crystal & symmetry & functional & mean atomic volume [A^3/atom] \\
\hline
rhombohedral Sr5Y2Mn2O10 & R-3m, #166 & r²SCAN+U & 15.3 \\